Calculated properties

N(O)–Si(Zr) in baddeleyite (ZrO₂) (charge 0, spin 1/2, on the O site with 4 Zr at a mean 2.21 Å, about C1 symmetry, nucleus: O with 1 Si at 1.65 Å and 2 Zr at 2.09 to 2.19 Å, 2.66 Å from the atom with the most spin) was studied in DFT-HSE06 (remark: this charge is never the stable one), where its isotropic ¹⁷O hyperfine coupling a equals -6.73 MHz, its axial ¹⁷O hyperfine coupling b (A∥ = a + 2b) equals -3.58 MHz, its quadrupole coupling eQVzz/h of ¹⁷O equals -2.49 MHz, its field-gradient asymmetry η equals 0.43, its net spin on the atom (in its Voronoi cell) equals 0.019 electrons and its net s spin on the atom (in its PAW sphere) equals 0.001 electrons.
Within DFT-HSE06, Sn(Si)–Te(Si) in Si (total spin moment of 1 μB in the +1 charge state and 0 μB in the 0 charge state) (remark: depends on the cell's size; such values missed their lab check) is found to have a relaxation energy (charge +1, from the geometry of charge 0) of 0.01 eV, a Huang Rhys factor (charge +1, from the geometry of charge 0) of 0.53, an effective phonon energy (charge +1, along the +1/0 configuration coordinate) of 28 meV, a relaxation energy (charge 0, from the geometry of charge +1) of 0.01 eV, a Huang Rhys factor (charge 0, from the geometry of charge +1) of 0.49 and an effective phonon energy (charge 0, along the +1/0 configuration coordinate) of 26 meV.
Within PBEsol ΔSCF on r2SCAN geometries, Si(Y)–Hᵢ in cubic Y₂O₃ (charge +2, on the Y site with 6 O at 2.25 to 2.33 Å, atom: Si with 4 O at 1.68 to 1.69 Å, part of the defect) (remark: such values missed their lab check; the frozen core may make Si's shifts 10 to 20% too large) is found to have a core-level Si 2p binding-energy shift (relative to Si on Y's site at charge +1) of 0.24 eV.
Within r2SCAN-D4/SMD//B3LYP-D4 with 12 explicit outer waters, the aqueous equilibrium [WO3(OH)]⁻ + C4H6O5 ⇌ [WO2(C4H4O5)(OH)]⁻ + H2O (ligand, in any protonation state: L-malate) (remark: not checked against measurements, and ωB97M-V/SMD's mean absolute error on binding constants is 2.5 log units) is found to have a log10 of the equilibrium constant at 25 °C of 9.6.
Within r2SCAN on PBEsol geometries, amorphous Ru54Si36N10 (melt-quenched) (remark: a learned potential made the glass) is found to have a density of states at the Fermi level of 0.55 states/(eV atom).
SiCl₄ coadsorbed with a pre-existing CH₃ adlayer (8.8 per nm²) on Si-terminated C54-TiSi₂(111) (lateral cell area: 1.36 nm²) was studied in optB88-vdW//rev-vdW-DF2 (remark: the same calculation in rev-vdW-DF2 missed its lab check on clean surfaces; the surface itself rearranges; may include a further rebuilding of the surface), where its adsorption energy (negative if bound) equals -0.49 eV and its change in adsorption energy from the clean surface (positive if weaker) equals 0.00 eV.
Within harmonic transition-state theory on RPBE//rev-vdW-DF2, the reaction CoH(PF2)* → Co(PF2)* + H* on Al/Co-terminated CoAl(110) (remark: a ligand is bound by another atom than usual) is found to have a log10 of the backward rate constant in s⁻¹ (300 °C, per site at unit coverages) of 11.3.
(001)-oriented polar orthorhombic Hf₀.₅Zr₀.₅O₂ (space group Pca2_1) between short-circuited (110)-oriented tungsten electrodes (8 cation planes thick, ordered alloy, bcc W strained to fit the film, abrupt single-domain model, polarization counted from cubic fluorite, with Pt in place of the metal of the electrode's first plane at its top interface, polarized away from the top interface, planes counted from the interface that the polarization points away from) was studied in r2SCAN+rVV10 (remark: not checked against measurements; an electrode reconstructed), where its density of states at the Fermi level in cation plane 1 equals 0.051 per eV per cation, its density of states at the Fermi level in cation plane 2 equals 0.0031 per eV per cation, its density of states at the Fermi level in cation plane 3 equals 0.00020 per eV per cation, its density of states at the Fermi level in cation plane 4 equals 1.9e-05 per eV per cation, its density of states at the Fermi level in cation plane 5 equals 4.8e-05 per eV per cation and its density of states at the Fermi level in cation plane 6 equals 0.00060 per eV per cation.
Within DFT-r2SCAN, BAs (F-43m) (in uniaxial strain normal to (110), lateral lattice held) is found to have a volume change (at 18% tensile strain) of 18.0 %, a volume change (at 21% tensile strain) of 21.0 %, a volume change (at 24% tensile strain) of 24.0 %, a volume change (at 27% tensile strain) of 27.0 % and a volume change (at 30% tensile strain) of 30.0 %.
Within r2SCAN+rVV10, wurtzite Al₀.₇₅Sc₀.₂₅N co-doped with Ca (8.33% of cation sites) and Hf (8.33% of cation sites) (cell relaxed to zero stress, single Al₂₈Sc₁₂Hf₄Ca₄N₄₈ SQS, all units switched together via the layered hexagonal phase) is found to have a volume per cation site (at the transition state) of 23.12 Å³, a c/a ratio (at the transition state) of 1.272 and a theoretical band gap (at the transition state) of 1.86 eV.
Within collision theory for hard spheres 5 Å across, the gas-phase reaction Ir(Me-amd)(CO) + HI → IrH(Me-amd)I(CO) (Me-amd: N,N'-dimethylacetamidinate) (remark: not checked against measurements; no saddle was found, and the real rate may be far lower; may be far slower at low pressure) is found to have a log10 of an upper bound on the rate constant in cm³ molecule⁻¹ s⁻¹ (100 °C, high-pressure limit) of -9.6, a log10 of an upper bound on the rate constant in cm³ molecule⁻¹ s⁻¹ (200 °C, high-pressure limit) of -9.6, a log10 of an upper bound on the rate constant in cm³ molecule⁻¹ s⁻¹ (300 °C, high-pressure limit) of -9.5 and a log10 of an upper bound on the rate constant in cm³ molecule⁻¹ s⁻¹ (400 °C, high-pressure limit) of -9.5.
Within DFT-r2SCAN, an O atom (bonded to 1 In and 2 Ga; 3.37 Å from the defect) at an O vacancy holding one H (charge -1; as H on metal; the missing O was bonded to 2 In and 1 Ga; nearest metals Ga at 1.9 Å, In at 2.3 Å, In at 2.5 Å, In at 3.6 Å and Ga at 3.7 Å) in amorphous In-Ga oxide (In:Ga = 1:1) (remark: not checked against measurements; a learned potential made the glass; it may ionize in a larger cell; metals trap two of the electrons, and in HSE06 such forms are almost never as stable as charge +1; without the cell's charged background, about 0.2 eV higher per unit of positive charge; with the core hole its sign may differ) is found to have an initial-state O 1s binding-energy shift (relative to its element's mean in the defect-free film) of 0.37 eV and an initial-state O 1s binding-energy shift (relative to the same atom without the defect) of 0.01 eV.
Within DD-RSH-CAM, Zn on Ta's site in Aurivillius-phase SrBi2Ta2O9 (Cmc21) (remark: a charge may not be stable; the carriers may be the host's own) is found to have a transition level above valence band (+3/+2) of 0.02 eV.
Within DFT-PBEsol, a 3-atom Pd cluster on bare InP(110) (lowest form found, including any reaction with the surface) (remark: the same calculation in r2SCAN+rVV10 missed its lab check; an atom lies within the surface; includes the cost of raising sunken adatoms to the surface; it reacts with the surface, and a lower structure may well be missing) is found to have a binding energy per atom against isolated adatoms (positive if bound) of 0.28 eV.
An ordered monolayer of the carboxylic acid C8H8O2 (R-COOH → RCOO* + H*, R = benzyl, H* on a surface anion) on (001) face of bare monoclinic HfO₂ (Γ = 2.53 molecules nm⁻², 2/cell) was studied in rev-vdW-DF2 (remark: includes a rearrangement of the surface), where its mean number of bonds to the surface equals 2 per molecule and its mean bond length from the molecule's O to the surface's Hf equals 2.17 Å.
A Na(Mg) center in ordered Mg₀.₅Zn₀.₅Se (P4̄m2) (ordered phase of the alloy) was studied in r2SCAN+rVV10, where its unpaired electrons (charge +1) equals 0.0, its unpaired electrons (charge 0) equals 1 and its unpaired electrons (charge -1) equals 0.0.